Relaxed structures from a DFT study of an O vacancy in amorphous In-Zn oxide (In:Zn = 5:1)

They can include metastable forms and reference structures, such as a clean host or a free molecule. Learned potentials proposed many of the starting structures, and made any amorphous part.

A periodic cell (In60O101Zn12, charge +2), relaxed in r2SCAN:
173
Lattice="13.2563 0 0 0 13.2563 0 0 0 13.2563" pbc="T T T"
O 2.594 1.836 0.048
O 10.224 1.721 0.129
In 11.841 6.174 0.232
In 1.546 8.191 0.155
In 1.053 3.225 0.476
O 2.468 6.38 0.551
O 10.808 12.034 0.701
O 6.476 6.555 0.794
O 11.461 8.283 0.866
O 9.863 6.016 1.049
O 3.109 9.454 0.955
In 11.986 0.575 1.09
O 7.763 3.73 1.092
O 0.288 9.866 1.09
In 4.166 5.395 1.159
O 0.814 13.045 1.248
In 4.329 1.383 1.297
Zn 9.6 8.715 1.404
In 1.859 11.208 1.354
In 6.379 11.229 1.521
O 13.079 2.283 1.908
O 2.263 4.127 1.896
In 9.298 2.408 1.978
O 4.876 3.396 2.02
O 12.78 5.429 2.088
Zn 1.407 5.94 2.319
O 5.286 12.958 2.373
O 10.541 0.743 2.73
In 12.442 8.643 2.747
O 5.674 9.486 2.748
O 7.952 11.847 2.711
O 4.503 6.843 2.755
In 6.603 7.289 2.791
O 1.22 7.885 2.792
In 10.044 11.812 2.799
O 8.583 7.96 2.879
In 3.526 8.898 2.876
O 10.584 9.809 2.921
O 3.065 1.342 2.99
In 6.684 3.778 3.041
In 0.996 0.864 3.141
O 10.265 3.863 3.149
In 9.61 5.896 3.094
O 7.616 1.925 3.181
In 12.334 3.771 3.291
O 2.587 11.077 3.344
In 3.312 3.473 3.604
O 7.587 5.543 3.575
O 12.849 12.537 3.576
In 6.98 0.078 3.808
O 11.134 7.198 4.014
In 3.833 12.755 4.069
O 2.417 5.41 4.209
O 12.99 1.97 4.538
O 5.104 4.324 4.505
In 9.672 8.754 4.623
O 13.033 9.453 4.734
In 0.848 11.34 4.719
In 11.449 0.466 4.758
In 4.089 6.551 4.842
Zn 1.284 8.089 4.801
In 6.162 9.729 4.79
O 3.173 8.504 4.888
O 5.483 11.649 4.917
O 10.287 12.048 4.856
O 1.961 13.199 5.033
O 5.897 7.736 5.239
O 8.107 9.964 5.225
O 12.551 4.582 5.263
O 4.975 0.878 5.354
O 2.278 2.904 5.447
O 7.856 0.045 5.693
In 1.345 4.816 5.891
O 7.968 3.628 6.034
In 11.673 6.465 6.002
O 0.625 6.838 6.098
O 9.513 7.002 6.148
O 10.568 1.769 6.216
In 0.839 1.349 6.287
In 6.044 4.485 6.318
In 9.044 11.446 6.398
In 3.715 1.894 6.58
Zn 11.692 3.366 6.595
O 10.331 9.647 6.598
O 1.136 10.657 6.674
In 5.952 12.737 6.746
O 12.688 13.04 6.657
In 8.482 1.781 6.754
O 4.331 5.979 6.848
In 12.434 9.605 6.903
In 8.917 5.168 7.145
O 4.846 3.29 7.525
O 10.938 4.88 7.506
O 7.025 5.889 7.452
In 5.688 7.49 7.488
O 12.994 2.471 7.746
O 12.007 7.721 7.713
In 2.838 10.246 7.769
O 7.327 11.53 7.764
O 4.354 11.847 7.828
O 2.301 1.2 7.904
O 1.797 4.998 7.888
In 9.202 8.228 7.889
O 6.864 0.984 8.024
In 11.325 0.778 8.072
O 7.158 8.702 8.246
Zn 0.436 12.187 8.18
O 10.018 12.206 8.201
In 0.677 6.855 8.278
O 4.377 8.957 8.382
O 9.454 1.536 8.704
In 3.707 4.986 8.705
O 12.526 10.656 8.764
O 1.593 8.646 8.896
O 7.576 3.729 9.014
O 9.19 6.295 9.072
In 6.175 10.348 9.132
In 5.908 2.417 9.184
O 1.909 11.457 9.277
In 8.275 12.971 9.282
O 12.88 0.407 9.461
In 1.026 2.067 9.456
O 5.313 6.276 9.577
O 12.996 5.719 9.701
O 9.495 9.192 9.68
In 10.694 10.825 9.748
In 3.638 12.645 9.699
In 11.005 5.406 9.767
In 7.305 5.724 9.933
O 4.477 3.598 10.092
In 3.318 8.202 10.122
O 5.126 0.764 10.315
In 8.858 2.811 10.399
O 2.732 6.172 10.352
In 0.571 10.102 10.44
O 4.575 10.859 10.483
O 7.474 11.407 10.461
O 10.774 3.464 10.58
O 2.371 0.791 10.697
O 1.655 3.401 10.97
O 10.393 12.486 11.021
O 8.076 0.999 11.107
O 11.765 9.573 11.23
Zn 12.229 13.071 11.169
In 0.969 5.398 11.325
Zn 4.486 5.95 11.404
In 9.782 8.142 11.431
In 3.622 2.441 11.532
O 7.68 4.254 11.615
O 7.793 7.127 11.621
O 2.137 9.287 11.608
O 10.611 6.29 11.676
Zn 6.322 0.266 11.808
O 4.59 7.992 11.787
O 0.161 11.683 11.92
Zn 11.642 2.81 12.135
Zn 7.744 10.626 12.167
O 12.821 1.235 12.434
O 0.19 7.023 12.397
In 4.06 10.177 12.391
In 1.55 0.047 12.477
O 4.7 4.514 12.624
In 9.285 13.202 12.634
O 12.832 4.27 12.708
Zn 6.318 7.966 12.666
O 5.397 1.726 12.816
Zn 6.37 3.418 12.926
O 9.203 9.554 12.917
O 6.106 9.944 13.133
In 11.857 10.313 13.15
O 3.174 12.031 13.144
O 7.384 12.434 13.14
In 8.23 5.589 13.164

A periodic cell (In60O101Zn12, charge +2), relaxed in HSE06:
173
Lattice="13.2563 0 0 0 13.2563 0 0 0 13.2563" pbc="T T T"
O 2.478 1.993 0.046
O 10.185 1.702 0.121
In 11.913 6.145 0.191
In 1.54 8.269 0.277
In 0.95 3.441 0.683
O 6.592 6.612 0.744
O 10.804 12.02 0.69
O 11.478 8.281 0.805
O 9.975 5.842 0.998
O 3.132 9.63 0.984
In 11.961 0.579 1.078
O 7.752 3.735 1.115
O 0.308 9.918 1.094
In 4.25 5.363 1.248
O 2.917 6.964 1.219
In 4.255 1.428 1.273
Zn 9.624 8.775 1.342
O 0.76 13.057 1.25
In 1.881 11.279 1.408
In 6.36 11.25 1.499
O 13.076 2.237 1.939
O 2.422 4.29 1.85
O 12.981 5.087 1.945
In 9.285 2.405 1.956
O 4.925 3.367 2.049
O 5.268 12.982 2.349
Zn 1.442 5.971 2.479
In 3.768 8.454 2.527
O 10.53 0.733 2.707
In 6.786 7.226 2.722
In 12.336 8.732 2.74
O 5.784 9.321 2.7
O 7.927 11.849 2.673
O 0.896 7.806 2.759
O 8.716 7.888 2.821
In 10.011 11.835 2.777
O 10.53 9.83 2.908
O 3.027 1.403 2.974
In 9.681 5.846 3.042
O 4.855 6.533 2.973
In 6.71 3.738 3.12
In 0.98 0.836 3.155
O 7.649 1.893 3.179
O 10.283 3.819 3.153
In 12.317 3.687 3.357
O 2.487 11.32 3.376
In 3.367 3.494 3.629
O 7.688 5.493 3.577
O 12.824 12.552 3.607
In 6.967 0.064 3.786
O 11.132 7.166 4.006
In 3.815 12.802 4.063
O 2.513 5.421 4.247
O 12.943 1.961 4.548
O 3.161 8.468 4.505
O 5.183 4.002 4.621
In 9.638 8.721 4.621
In 11.415 0.453 4.75
Zn 1.263 8.174 4.681
O 13.003 9.54 4.741
In 6.094 9.723 4.755
In 0.853 11.41 4.762
O 10.216 12.068 4.827
O 5.485 11.66 4.861
In 4.104 6.644 4.959
O 1.937 0.045 5.062
O 8.063 9.934 5.15
O 12.585 4.601 5.268
O 4.906 0.835 5.409
O 2.24 2.953 5.444
O 5.758 7.876 5.514
O 7.81 0.054 5.678
In 1.373 4.869 5.897
In 11.698 6.481 5.973
O 0.681 6.894 6.034
O 7.96 3.617 6.094
O 10.544 1.757 6.208
O 9.508 7.037 6.152
In 0.795 1.368 6.277
In 6.018 4.435 6.421
In 8.987 11.419 6.351
In 3.664 1.928 6.553
Zn 11.677 3.37 6.592
O 10.279 9.65 6.573
O 12.666 13.022 6.634
O 1.183 10.649 6.678
In 5.925 12.723 6.731
In 8.459 1.76 6.754
In 12.39 9.651 6.848
O 4.337 5.916 6.892
In 8.919 5.199 7.091
O 7.033 5.883 7.445
O 10.936 4.914 7.458
O 4.776 3.254 7.604
In 5.667 7.454 7.63
O 12.04 7.757 7.619
O 12.952 2.448 7.735
O 7.3 11.501 7.709
In 2.829 10.252 7.842
O 2.271 1.181 7.869
O 1.794 5.102 7.89
In 9.131 8.234 7.882
O 4.401 11.781 7.896
In 11.287 0.737 8.031
O 6.84 0.96 8.025
In 0.675 6.936 8.212
Zn 0.422 12.171 8.153
O 9.978 12.181 8.174
O 7.13 8.696 8.353
O 4.321 8.925 8.455
O 9.438 1.506 8.689
O 12.514 10.642 8.732
In 3.67 4.941 8.775
O 7.515 3.683 9.043
O 9.184 6.258 9.048
O 1.575 8.669 8.956
In 6.104 10.377 9.1
In 5.871 2.374 9.213
In 8.242 12.949 9.248
O 1.89 11.476 9.296
O 12.832 0.374 9.422
In 0.999 1.979 9.396
O 5.346 6.229 9.582
In 10.997 5.42 9.737
O 12.959 5.884 9.68
O 9.575 9.14 9.653
In 10.69 10.81 9.71
In 3.621 12.635 9.744
In 7.33 5.671 9.939
O 4.52 3.609 10.181
In 3.267 8.204 10.198
O 5.103 0.739 10.317
In 8.84 2.788 10.372
O 2.757 6.163 10.402
In 0.565 10.123 10.439
O 7.437 11.394 10.403
O 4.528 10.861 10.509
O 10.73 3.495 10.556
O 2.339 0.779 10.717
O 1.701 3.421 10.68
O 10.367 12.428 11.014
O 8.07 0.984 11.081
Zn 12.199 13.034 11.134
In 0.946 5.307 11.175
O 11.794 9.593 11.231
Zn 4.546 5.983 11.406
In 9.792 8.146 11.43
In 3.528 2.451 11.514
O 7.7 4.231 11.63
O 10.749 6.366 11.635
O 7.846 7.081 11.594
O 2.087 9.276 11.67
Zn 6.304 0.318 11.827
O 4.602 8.011 11.796
O 0.161 11.695 11.91
Zn 11.634 2.774 12.073
Zn 7.688 10.653 12.128
O 12.735 1.179 12.403
In 4.014 10.245 12.406
In 1.491 0.128 12.519
O 12.86 4.21 12.567
Zn 6.367 7.994 12.611
In 9.278 13.199 12.602
O 4.716 4.614 12.687
O 0.533 6.721 12.682
O 5.32 1.762 12.802
Zn 6.344 3.436 12.947
O 9.106 9.52 12.872
O 6.056 9.993 13.129
In 11.939 10.39 13.112
O 3.13 12.13 13.142
O 7.386 12.45 13.115
In 8.273 5.557 13.156

A periodic cell (In60O101Zn12, charge +2), relaxed in r2SCAN:
173
Lattice="13.2563 0 0 0 13.2563 0 0 0 13.2563" pbc="T T T"
O 10.249 1.835 0.042
O 2.507 1.922 0.094
In 1.653 8.219 0.103
In 12.096 5.963 0.185
O 10.793 12.209 0.549
In 1.108 3.473 0.68
O 7.542 7.442 0.831
O 3.196 9.567 0.929
O 0.305 9.655 0.985
In 11.999 0.644 1.053
In 4.047 5.263 1.092
In 4.375 1.361 1.243
Zn 9.401 8.585 1.248
O 0.763 12.961 1.186
In 1.836 11.152 1.333
O 8.504 4.426 1.404
O 2.693 6.939 1.401
O 10.857 7.052 1.463
In 6.426 11.192 1.511
O 13.171 2.246 1.906
In 9.51 2.582 1.935
O 13.151 5.095 1.943
O 10.932 9.837 1.92
O 5.01 3.336 2.02
O 2.464 4.202 2.021
O 5.423 12.971 2.374
In 3.753 8.454 2.549
In 10.201 11.69 2.638
O 8.097 11.82 2.551
O 10.511 0.79 2.66
Zn 1.468 6.024 2.747
O 4.971 6.54 2.685
O 5.777 9.393 2.712
In 6.875 7.412 2.841
O 3.096 1.251 2.914
O 7.704 2.089 2.892
In 9.733 5.902 2.931
In 6.79 3.969 3.002
In 12.214 8.483 2.959
In 1.001 0.747 3.067
O 8.843 8.08 3.061
O 10.515 3.955 3.182
O 2.468 11.15 3.297
In 12.528 3.692 3.401
O 0.818 7.761 3.398
O 12.693 12.481 3.412
In 7.242 0.189 3.522
In 3.479 3.345 3.649
O 7.752 5.657 3.699
In 3.787 12.755 4.087
O 2.588 5.338 4.339
O 11.096 7.132 4.282
O 12.931 1.854 4.497
In 11.364 0.385 4.644
O 5.252 4.226 4.582
O 3.46 8.353 4.593
In 0.714 11.226 4.581
O 12.427 9.767 4.722
O 10.172 11.951 4.704
In 4.343 6.393 4.788
In 5.905 9.662 4.833
O 1.802 13.069 4.915
In 9.44 8.493 4.984
O 5.263 11.563 4.978
Zn 1.566 8.18 5.148
O 7.921 9.912 5.169
O 2.224 2.75 5.265
O 12.755 4.575 5.333
O 6.035 7.651 5.326
O 7.757 0.097 5.51
O 4.688 0.906 5.536
O 8.027 3.617 6.037
In 1.548 4.698 6.043
O 10.544 1.681 6.119
In 11.796 6.374 6.133
In 0.823 1.173 6.164
O 1.338 9.953 6.244
In 8.921 11.393 6.282
O 1.012 6.7 6.433
O 9.487 6.924 6.395
Zn 11.7 3.291 6.487
In 6.11 4.383 6.454
In 5.871 12.787 6.644
O 12.685 12.806 6.592
In 8.484 1.73 6.699
O 10.122 9.602 6.721
In 3.547 2.122 6.786
In 12.268 9.694 6.819
O 4.383 5.844 6.874
In 8.967 5.062 7.255
O 11.012 4.795 7.493
In 5.682 7.429 7.498
O 12.941 2.293 7.566
O 7.059 5.843 7.614
O 7.272 11.541 7.635
O 12.103 7.775 7.657
In 2.806 10.238 7.694
O 2.233 0.88 7.823
O 4.995 3.21 7.754
O 2.3 3.806 7.782
O 6.931 0.941 7.947
O 4.424 11.707 7.857
In 11.303 0.674 7.967
In 9.092 8.163 8.055
O 9.985 12.138 8.112
Zn 0.383 12.268 8.247
O 4.334 8.874 8.26
O 7.086 8.658 8.369
In 0.73 7.091 8.468
O 9.495 1.49 8.641
O 12.522 10.641 8.704
In 3.798 4.865 8.798
O 7.664 3.655 8.975
O 1.616 8.864 9.002
In 6.064 10.408 9
In 1.053 2.045 9.189
O 9.286 6.21 9.177
O 1.868 11.499 9.154
In 8.266 12.914 9.208
In 6.045 2.248 9.3
O 12.831 0.422 9.422
In 3.596 12.627 9.633
O 13.069 5.716 9.68
O 5.254 6.173 9.712
O 2.502 6.337 9.736
In 10.711 10.806 9.741
In 11.096 5.374 9.838
O 9.55 9.157 9.755
In 7.297 5.629 9.881
In 3.425 8.265 10.11
O 5.259 0.504 10.176
In 8.986 2.757 10.335
O 4.423 10.691 10.387
O 7.413 11.375 10.362
O 1.7 3.404 10.531
O 10.892 3.415 10.499
O 4.867 3.55 10.498
In 0.601 10.145 10.455
O 2.406 0.799 10.678
O 10.348 12.5 10.938
O 8.04 1.019 11.016
Zn 12.2 13.063 11.127
In 1.218 5.312 11.217
O 11.828 9.577 11.307
In 9.763 8.046 11.446
In 3.355 2.58 11.541
O 7.752 7.078 11.45
O 7.802 4.141 11.571
Zn 4.555 5.939 11.569
O 2.183 9.298 11.617
Zn 6.299 0.23 11.787
O 10.653 6.222 11.84
O 4.578 7.94 11.878
O 0.18 11.709 11.887
Zn 11.755 2.755 12.045
Zn 7.793 10.673 12.078
Zn 6.098 3.461 12.257
O 12.816 1.175 12.382
O 3.058 4.835 12.41
In 4.06 10.292 12.379
In 1.544 0.111 12.478
O 0.449 6.849 12.466
In 9.283 0.043 12.579
O 12.969 4.194 12.561
Zn 6.406 8.098 12.588
O 5.318 1.764 12.706
O 9.254 9.566 12.802
O 6.105 10.049 13.046
O 5.745 5.244 13.051
In 7.948 5.627 13.073
O 3.175 12.112 13.148
O 7.411 12.465 13.071
In 11.876 10.461 13.196

A periodic cell (In60O101Zn12, charge +2), relaxed in HSE06:
173
Lattice="13.2563 0 0 0 13.2563 0 0 0 13.2563" pbc="T T T"
O 10.245 1.815 0.057
O 2.507 1.944 0.093
In 1.662 8.237 0.102
In 12.105 5.98 0.191
O 10.834 12.201 0.564
In 1.097 3.484 0.695
O 7.516 7.394 0.809
O 3.212 9.57 0.938
O 0.361 9.699 0.964
In 12.014 0.656 1.057
In 4.025 5.263 1.086
Zn 9.449 8.583 1.244
O 0.774 12.975 1.197
In 4.382 1.385 1.262
In 1.87 11.175 1.343
O 8.451 4.378 1.395
O 2.695 6.949 1.396
O 10.839 7.017 1.465
In 6.443 11.203 1.51
O 13.185 2.248 1.92
In 9.505 2.572 1.929
O 10.973 9.838 1.926
O 5.014 3.34 2.043
O 2.475 4.2 2.012
O 13.162 5.09 1.952
O 5.456 12.971 2.384
In 3.791 8.435 2.52
O 8.117 11.83 2.531
In 10.217 11.687 2.635
O 10.528 0.791 2.654
O 4.982 6.541 2.676
O 5.797 9.39 2.705
Zn 1.463 6.046 2.751
In 6.881 7.409 2.8
O 3.111 1.257 2.917
O 7.724 2.093 2.92
In 9.727 5.902 2.916
In 6.798 3.963 3.005
O 8.828 8.097 3.046
In 12.192 8.508 3.033
In 1.009 0.75 3.074
O 10.521 3.968 3.129
O 2.46 11.215 3.302
In 12.521 3.698 3.397
O 0.771 7.756 3.425
O 12.715 12.498 3.44
In 7.274 0.191 3.509
In 3.485 3.368 3.649
O 7.761 5.668 3.664
In 3.788 12.773 4.106
O 2.608 5.347 4.33
O 11.049 7.147 4.297
O 12.918 1.875 4.497
O 3.464 8.34 4.541
In 11.365 0.389 4.636
O 5.269 4.237 4.585
In 0.739 11.261 4.612
O 10.159 11.968 4.691
In 4.354 6.405 4.786
In 5.899 9.667 4.814
O 12.459 9.805 4.753
O 1.802 13.112 4.923
In 9.366 8.466 4.991
O 5.201 11.533 5.017
Zn 1.584 8.196 5.154
O 7.905 9.925 5.156
O 2.232 2.775 5.254
O 12.758 4.599 5.321
O 6.01 7.68 5.362
O 7.737 0.096 5.498
O 4.67 0.887 5.57
In 1.554 4.718 6.025
O 10.531 1.666 6.111
O 8.015 3.608 6.074
In 11.764 6.364 6.12
In 0.797 1.199 6.157
O 1.396 9.981 6.24
In 8.921 11.386 6.274
O 9.445 6.93 6.41
Zn 11.691 3.292 6.476
In 6.099 4.373 6.463
O 1.087 6.705 6.454
In 5.863 12.77 6.644
O 12.684 12.827 6.591
In 8.477 1.715 6.693
O 10.094 9.585 6.702
In 3.522 2.122 6.776
In 12.231 9.704 6.818
O 4.399 5.851 6.866
In 8.95 5.068 7.257
O 10.986 4.804 7.452
In 5.685 7.429 7.51
O 12.919 2.301 7.563
O 7.044 5.825 7.625
O 12.132 7.772 7.587
O 7.269 11.533 7.615
O 4.973 3.199 7.74
In 2.824 10.243 7.712
O 2.192 0.912 7.803
O 2.297 3.828 7.763
O 6.932 0.924 7.938
O 4.438 11.702 7.895
In 11.293 0.656 7.954
In 9.075 8.161 8.062
O 9.98 12.12 8.122
Zn 0.392 12.275 8.246
O 4.336 8.868 8.294
O 7.085 8.653 8.389
In 0.726 7.107 8.455
O 9.492 1.477 8.625
O 12.521 10.647 8.679
In 3.783 4.88 8.764
O 7.62 3.615 8.995
O 1.613 8.868 9.014
In 6.073 10.412 9
In 1.03 2.043 9.172
O 9.267 6.171 9.182
O 1.889 11.508 9.155
In 8.258 12.901 9.191
In 6.007 2.22 9.274
O 12.822 0.432 9.404
O 13.041 5.769 9.685
O 5.244 6.119 9.708
O 2.495 6.331 9.742
O 9.69 9.068 9.743
In 3.627 12.607 9.684
In 10.731 10.791 9.765
In 11.083 5.381 9.865
In 7.277 5.579 9.877
In 3.404 8.255 10.116
O 5.311 0.468 10.173
In 8.968 2.737 10.319
O 7.5 11.302 10.314
O 4.465 10.712 10.419
O 1.621 3.398 10.527
O 10.849 3.433 10.522
O 4.827 3.497 10.491
In 0.628 10.176 10.455
O 2.432 0.804 10.684
O 8.088 0.984 11.012
O 10.399 12.475 10.961
Zn 12.239 13.076 11.126
In 1.189 5.321 11.207
O 11.912 9.672 11.31
O 7.706 7.021 11.444
In 9.655 7.979 11.448
In 3.287 2.618 11.534
O 7.773 4.116 11.569
Zn 4.519 5.925 11.553
O 2.199 9.304 11.617
Zn 6.331 0.268 11.815
O 10.682 6.248 11.834
O 4.567 7.925 11.861
O 0.251 11.756 11.881
Zn 11.749 2.769 12.05
Zn 7.779 10.671 12.077
Zn 6.056 3.437 12.226
O 12.817 1.191 12.395
O 3.019 4.826 12.397
In 4.058 10.294 12.387
In 1.567 0.13 12.494
O 0.469 6.846 12.496
In 9.323 0.024 12.569
O 12.961 4.207 12.583
Zn 6.383 8.088 12.592
O 5.331 1.74 12.743
O 9.213 9.502 12.784
O 5.692 5.214 13.04
In 7.867 5.574 13.085
O 6.095 10.055 13.062
O 7.457 12.45 13.058
In 11.966 10.51 13.193
O 3.179 12.107 13.15

A periodic cell (In60O101Zn12, charge +2), relaxed in r2SCAN:
173
Lattice="13.2563 0 0 0 13.2563 0 0 0 13.2563" pbc="T T T"
O 2.591 1.86 0.049
O 10.217 1.718 0.107
In 1.558 8.181 0.096
In 11.868 6.174 0.176
In 1.064 3.263 0.483
O 2.42 6.39 0.603
O 10.824 12.003 0.679
O 6.482 6.592 0.812
O 11.502 8.258 0.855
O 9.865 6.046 1.004
O 3.118 9.431 0.966
In 11.978 0.571 1.065
O 7.754 3.728 1.097
O 0.331 9.815 1.08
In 4.112 5.381 1.205
O 0.802 13.021 1.226
In 4.335 1.34 1.288
In 1.875 11.201 1.348
Zn 9.622 8.661 1.387
In 6.372 11.191 1.526
O 13.087 2.286 1.881
O 2.272 4.142 1.922
In 9.297 2.395 1.963
O 4.87 3.358 2.034
O 12.775 5.418 2.049
Zn 1.39 5.929 2.383
O 5.311 12.939 2.384
O 10.523 0.717 2.691
O 7.986 11.767 2.682
O 4.475 6.82 2.784
In 6.585 7.29 2.826
In 12.455 8.569 2.775
O 5.656 9.46 2.77
In 10.093 11.762 2.759
O 3.054 1.288 2.948
O 1.209 7.834 2.932
O 8.597 7.933 2.885
In 3.468 8.882 2.919
O 10.621 9.754 2.929
In 6.676 3.758 3.045
In 0.96 0.82 3.109
O 10.274 3.86 3.116
In 9.613 5.885 3.065
O 7.614 1.901 3.159
In 12.344 3.763 3.283
O 2.602 11.027 3.337
O 12.776 12.451 3.532
In 3.308 3.417 3.613
O 7.584 5.528 3.565
In 7.046 0.018 3.763
O 11.152 7.15 4.047
In 3.819 12.803 4.123
O 2.375 5.327 4.314
O 12.918 1.923 4.485
O 5.091 4.32 4.514
In 9.673 8.737 4.635
In 11.402 0.424 4.736
In 0.827 11.254 4.654
O 13.038 9.346 4.809
In 6.129 9.742 4.81
O 10.207 12.031 4.819
In 4.039 6.503 4.866
O 3.146 8.466 4.943
O 5.502 11.695 4.907
O 1.859 13.123 4.919
Zn 1.272 7.956 4.952
O 5.859 7.726 5.244
O 2.202 2.752 5.313
O 12.59 4.597 5.254
O 8.079 9.914 5.257
O 4.752 0.899 5.55
O 7.812 0.09 5.679
O 7.99 3.658 6.017
In 1.365 4.614 6.042
In 11.711 6.454 6.05
In 0.8 1.237 6.203
O 10.527 1.756 6.173
O 9.523 7.04 6.173
In 6.062 4.484 6.305
O 0.842 6.641 6.381
In 8.998 11.456 6.389
Zn 11.642 3.351 6.503
O 10.31 9.681 6.605
O 12.61 12.988 6.631
O 1.138 10.714 6.658
In 8.479 1.806 6.76
In 3.559 2.099 6.772
In 5.914 12.817 6.752
O 4.27 5.946 6.891
In 12.403 9.728 6.917
In 8.904 5.207 7.132
O 10.926 4.878 7.461
O 6.997 5.905 7.47
In 5.641 7.495 7.468
O 12.97 2.453 7.601
O 5.009 3.262 7.576
O 12.062 7.792 7.67
O 7.311 11.559 7.73
In 2.822 10.285 7.767
O 2.215 0.941 7.851
O 2.192 3.834 7.852
In 9.133 8.285 7.876
O 4.448 11.755 7.899
In 11.331 0.796 8.051
O 6.921 0.988 8.053
O 10.003 12.215 8.19
Zn 0.48 12.295 8.2
O 7.097 8.719 8.255
In 0.661 7.042 8.448
O 4.324 8.928 8.355
O 9.484 1.559 8.708
In 3.756 4.911 8.74
O 12.53 10.75 8.776
O 1.561 8.825 8.943
O 7.652 3.752 9.011
O 9.201 6.333 9.052
In 6.108 10.41 9.077
In 5.998 2.407 9.241
In 1.13 2.226 9.257
O 1.92 11.51 9.287
In 8.286 12.973 9.272
O 12.915 0.521 9.432
O 13.032 5.526 9.498
O 5.299 6.25 9.627
In 11.008 5.396 9.709
O 9.484 9.222 9.675
In 3.636 12.655 9.708
O 2.453 6.283 9.845
In 10.697 10.848 9.75
In 7.331 5.72 9.915
In 3.329 8.208 10.109
O 4.593 3.599 10.178
O 5.156 0.733 10.298
In 8.893 2.808 10.417
In 0.592 10.181 10.443
O 4.531 10.815 10.493
O 7.417 11.44 10.454
O 10.793 3.49 10.584
O 2.389 0.838 10.677
O 1.72 3.443 10.932
O 10.413 12.517 11.008
O 8.075 1.007 11.103
Zn 12.257 13.125 11.107
In 0.951 5.366 11.22
O 11.777 9.589 11.222
In 9.768 8.138 11.405
In 3.629 2.422 11.528
Zn 4.706 5.951 11.459
O 7.666 4.248 11.623
O 10.692 6.328 11.597
O 7.78 7.111 11.612
O 2.156 9.3 11.61
Zn 6.332 0.224 11.794
O 4.55 7.906 11.804
O 0.164 11.721 11.912
Zn 11.672 2.803 12.113
Zn 7.739 10.619 12.139
O 0.226 7.01 12.269
O 12.822 1.239 12.436
In 4.042 10.191 12.408
In 1.55 0.086 12.458
In 9.288 13.193 12.622
O 12.855 4.278 12.667
O 4.701 4.537 12.677
Zn 6.32 7.987 12.684
O 5.399 1.701 12.807
Zn 6.366 3.389 12.931
O 9.17 9.511 12.91
O 6.088 9.936 13.115
In 11.902 10.302 13.147
O 3.176 12.055 13.147
O 7.395 12.411 13.138
In 8.191 5.584 13.185
